crystal  space group  case  method  remark  result  lab value
V5AlC2  Immm  -  PBEsol  -  lowest optical phonon at the zone centre (negative if imaginary) 174.0 cm⁻¹  -
tetragonal Ti4CrMoCo2  P4/mmm, No. 123  -  PBEsol  -  magnetic moment 0.04 μB/atom  -
SnSi7  P-4m2  -  r2SCAN  -  volume 21.7 Å³/atom  -
monoclinic CuHg2AlSe4  Cm, No. 8  ε_[001] = -1%, uniaxial  SG4  -  volume 24.6 Å³/atom  -
tetragonal La2Ru4GeSb3  P-4m2, No. 115  -  PBEsol  -  lowest optical phonon at the zone centre (negative if imaginary) 52.30 cm⁻¹  -
LiF2H  R-3m  -  PBEsol  -  formation energy -2.38 eV/atom  formation enthalpy = -938.05 kJ/mol
cubic Mo4Au3O12  Im-3, No. 204  -  r2SCAN  -  volume 11.9 Å³/atom  -
orthorhombic V6Cr5Al  Immm, No. 71  -  PBEsol  -  volume 12.2 Å³/atom  -
orthorhombic NaK3ZrSe2S2  Cmm2, No. 35  -  r²SCAN0+SOC  -  theoretical band gap 4.34 eV  -
cubic TiMnCoGa  F-43m, No. 216  (001) biaxial strain, ε = -2.4%  MACE-MPA-0 (machine-learned potential)  -  volume 12.5 Å³/atom  -
triclinic C14H16Ag2N6O8  P-1, No. 2  -  r²SCAN+D3(BJ)  -  lowest optical phonon at the zone centre (negative if imaginary) -59.24 cm⁻¹  -
orthorhombic Ca2La3YO8  Amm2, No. 38  -  PBEsol  -  median energy of the optical transitions 7.236 eV  -
tetragonal VSn4  I-42m, No. 121  -  LDA  doubtful: it includes the strain energy of another functional's geometry  formation energy 0.01 eV/atom  -
orthorhombic Pd3Au3In2  Pmmm, No. 47  ε_[001] = -1.5%, uniaxial  r2SCAN  -  reflectance at 589 nm 60.70 %; refractive index at 589 nm 2.331; extinction coefficient at 589 nm 3.554; extinction coefficient at 193 nm 1.759  -
monoclinic C5Br8F4N2O  C2/c, No. 15  -  rVV10  without LO-TO splitting  highest zone-center phonon 1037 cm-1  -
orthorhombic YMnFeSi2  F222, No. 22  at 12 GPa  r2SCAN  -  magnetic moment 0.62 μB/atom  -